- Be₂ZnTe₃ [#9]: r2SCAN hole-polaron mass m_pol 0.49 m_e
- PuBr3-type NdBr₃: r2SCAN+rVV10 and r2SCAN hole-polaron mass m_pol 2.2 m_e
- PtGeSe4 [C2/m]: r2SCAN+rVV10 and r2SCAN hole-polaron mass m_pol 0.49 m_e
- beta-Ga₂Se₃: r2SCAN hole-polaron mass m_pol 0.71 m_e
- ZnCu₂GeSe₂S₂ [#42]: r2SCAN hole-polaron mass m_pol 0.46 m_e
- stannite CuZn2InS4 [I-42m]: r2SCAN hole-polaron mass m_pol 1.1 m_e
- YSbO₄ [#15]: r2SCAN hole-polaron mass m_pol 17 m_e
- SnCdAg₂SeS₃ [#8]: r2SCAN+rVV10 and r2SCAN hole-polaron mass m_pol 0.64 m_e
- Au₂O₃ [#43]: r2SCAN hole-polaron mass m_pol 2.7 m_e
- InAgTeSe [#24]: r2SCAN+rVV10 and r2SCAN hole-polaron mass m_pol 0.42 m_e
- Ca3AlAs3 [Pnma]: r2SCAN hole-polaron mass m_pol 0.67 m_e
- AlCu₂BS₄ [#82]: r2SCAN hole-polaron mass m_pol 1.6 m_e
- Bi₄Ge₃O₁₂ [#220]: r2SCAN hole-polaron mass m_pol 8.6 m_e
- MgGa2S4 [I-4]: r2SCAN hole-polaron mass m_pol 2.2 m_e
- chalcopyrite MgGeSb₂: r2SCAN+rVV10 and r2SCAN hole-polaron mass m_pol 0.19 m_e
- BiY₃O₇ [#63]: r2SCAN hole-polaron mass m_pol 5.3 m_e